Computed values

formula; space group; theory; anisotropic Eliashberg T_c [K]
hexagonal BaSn3; P6_3/mmc, no. 194; anisotropic Eliashberg theory in PBEsol; 1.5